Relaxed structures from a DFT study of the aqueous cleavage of the Si-B bond of SiF3-BH3⁻ (a cluster model of boron-doped silicon) by OH⁻; 3 further explicit waters

They can include metastable forms and fragments. Learned potentials proposed many of the starting structures.

The reactants' complex (1 B, 3 F, 10 H, 4 O and 1 Si atoms, charge -2, singlet), relaxed in B3LYP-D4 in a continuum of water:
19
pbc="F F F"
F 2.043 -1.177 -0.94
Si 0.885 -1.915 -0.058
F 1.249 -3.484 -0.331
F -0.406 -1.74 -1.051
B 0.675 -1.391 1.813
O -0.907 2.067 -0.894
O -2.064 0.614 0.963
O -0.813 0.492 -2.974
O 1.416 2 0.3
H 1.708 -1.706 2.399
H 0.491 -0.177 1.88
H -0.296 -2.005 2.253
H -1.29 2.949 -1.005
H -1.644 1.198 0.249
H -1.306 0.171 1.38
H -0.867 1.14 -2.194
H -0.691 -0.37 -2.547
H 0.517 2.062 -0.17
H 1.301 1.271 0.93

The products' complex (1 B, 3 F, 10 H, 4 O and 1 Si atoms, charge -2, singlet), relaxed in B3LYP-D4 in a continuum of water:
19
pbc="F F F"
F -1.722 2.892 -0.831
Si -0.138 2.69 -0.25
F -0.327 4.038 0.682
F 1.471 2.548 0.354
B -0.056 -3.139 0.218
O -0.57 1.223 0.406
O 1.237 -0.459 1.598
O -1.898 -0.632 -1.148
O 0.435 2.877 -1.811
H 1.036 -2.598 -0.019
H 0.131 -4.329 0.503
H -0.763 -3.068 -0.8
H 2.149 -0.29 1.316
H 0.989 -1.298 1.149
H -1.456 -1.471 -0.91
H -0.619 -2.565 1.158
H 1.4 2.827 -1.869
H -1.446 0.046 -0.593
H 0.148 0.708 0.847

An intermediate (1 B, 3 F, 10 H, 4 O and 1 Si atoms, charge -2, singlet), relaxed in B3LYP-D4 in a continuum of water:
19
pbc="F F F"
F 0.494 -0.856 -2.504
Si -0.433 -1.171 -1.045
F -1.21 -1.84 0.504
F -0.99 -2.579 -1.764
B -1.5 0.524 -1.11
O 2.602 0.757 0.217
O -0.669 -0.309 2.683
O 0.28 1.926 1.224
O 1.07 -1.431 -0.253
H -0.729 1.482 -1.285
H -2.244 0.465 -2.101
H -2.181 0.724 -0.098
H 2.858 1.16 -0.626
H -0.321 0.5 2.247
H 2.09 -0.057 -0.03
H -0.302 1.752 0.456
H 1.159 1.606 0.911
H 0.94 -1.764 0.647
H -0.912 -0.889 1.927

An intermediate (1 B, 3 F, 10 H, 4 O and 1 Si atoms, charge -2, singlet), relaxed in B3LYP-D4 in a continuum of water:
19
pbc="F F F"
F 1.08 -0.08 -2.566
Si 0.756 0.6 -1.09
F 1.979 1.733 -1.315
F -0.683 -0.29 -0.986
B -0.567 2.357 -0.851
O -0.611 -3.132 -0.506
O 1.558 -0.196 0.101
O 0.342 -1.911 1.606
O -1.159 -0.01 2.599
H -1.758 2.214 -0.675
H -0.286 1.818 -1.945
H -0.106 3.479 -0.871
H -0.221 -2.76 0.35
H -0.764 -2.32 -1.017
H 1.065 -0.891 0.67
H 0.977 -2.319 2.211
H -0.565 -0.75 2.241
H 0.015 1.741 0.073
H -1.054 0.717 1.968

An intermediate (1 B, 3 F, 10 H, 4 O and 1 Si atoms, charge -2, singlet), relaxed in B3LYP-D4 in a continuum of water:
19
pbc="F F F"
F -0.707 -0.694 -1.686
Si -0.161 0.604 -0.733
F 0.596 2.035 -0.218
F -1.515 1.477 -1.156
B 1.619 0.503 -2.131
O -0.317 -0.104 0.706
O 0.26 -2.654 0.932
O 0.753 0.858 2.882
O -2.757 -0.392 1.668
H 2.542 1.289 -2.031
H 1.73 -0.403 -2.935
H 0.59 1.143 -2.406
H 1.491 -0.037 -1.005
H 0.03 -1.678 0.811
H -0.192 -3.104 0.204
H 0.774 1.822 2.797
H 0.347 0.531 2.013
H -3.245 -0.913 1.015
H -1.839 -0.284 1.272
